According to r2SCAN+rVV10, 6-atom Co cluster supported on α-cristobalite SiO₂(101) with a single-silanol density of 4.9 nm⁻² (energetically preferred 3D or upright adsorption geometry) (remark: may include a change of the surface itself) has a minimum Co–Co distance within the cluster of 2.23 Å, a d_min(O_surf) of 2.09 Å, a q_B(cluster) of 0.11 e, a total Hirshfeld spin moment of the cluster of 13.8 μ_B and a cluster adhesion energy referenced to the unrelaxed gas-phase cluster in its supported shape (positive means bound) of 1.54 eV.
At the r2SCAN+rVV10 level, a 3-atom Co cluster on bare wurtzite ZnO(10-10) (lowest heaped or upright form) shows a minimum Co–Co distance within the cluster of 2.16 Å, a d_min(O_surf) of 1.90 Å, a q_B(cluster) of 0.77 e, a total Hirshfeld spin moment of the cluster of 6.1 μ_B and a cluster adhesion energy referenced to the unrelaxed gas-phase cluster in its supported shape (positive means bound) of 4.07 eV.